Computed values

amorphous SiO₂ surface with OH at an areal density of 4.1 nm⁻², C atom (in a molecule with no bond to the surface; bonded to 3 H and C; C-C 1.50 Å; one of 2 alike) of intact adsorbed (2,4-dimethylpentadienyl)(ethylcyclopentadienyl)ruthenium, coverage = 0.69/nm2 by PBEsol ΔSCF on r2SCAN+rVV10 geometries (remark: not checked against measurements; one small patch, and a learned potential made the glass; the surface is metastable, as it has a lower form) → core-level C 1s binding-energy shift (relative to C bonded to 3 H and C in gaseous Ru(EtCp)(dmpd), C-C 1.50 Å) 0.04 eV